Compound; Case; Method; Remark; Stable charge across the gap of Si [e]
V_O near the Al₂O₃/Si(001) interface; depth 4.3 Å in a-Al₂O₃ from interface 1, top Si(001) face/Al₂O₃, site bound to 3 Al; DFT-r2SCAN; "one site in one model; shallow levels aren't counted; includes a wider rearrangement of the stack; a lower structure may be missing"; 2
Si dangling bond (backed by three Si) with added H near the interface of HfO2/SiO2 on Si(001) (model 2); d = 0.8 Å into Si, interface 1: upper Si(001)/SiO₂; DFT-HSE06; "one site in one model; shallow levels aren't counted; a lower structure may be missing"; 0.00
dangling bond on a Si atom back-bonded to three Si atoms, with Cl added, near the interface between HfO₂ and Si(001); d = 0.6 Å into Si, interface 1: upper Si(001)/HfO₂; DFT-r2SCAN; "one site in one model; shallow levels aren't counted; a lower structure may be missing"; 0.00
interstitial H in the SiO₂/Si(110) interface region; 1.5 Å from interface 1 into the Si, q = +1: bonded to 2 Si, q = -1: bonded to 1 Si; DFT-r2SCAN; "one site in one model; shallow levels aren't counted"; 1
N dangling bond bonded to two Si, close to the interface of Si₃N₄ on (001) Si; at a depth of 3.4 Å in amorphous Si₃N₄ from interface 1; HISS; "one site in one model; shallow levels aren't counted"; -1
a regular Si-Si bond with added O near the interface of Si4O5N2 on Si(001); 1.0 Å into the Si from interface 1; HISS; "one site in one model; shallow levels aren't counted"; 0.00
interstitial H in the Si₂N₂O/Si(001) interface region; on the a-Si₂N₂O side, 4.3 Å from interface 2, bonds: 1 N at charge +1, 2 Si at charge -1; DFT-r2SCAN; "one site in one model; shallow levels aren't counted"; 1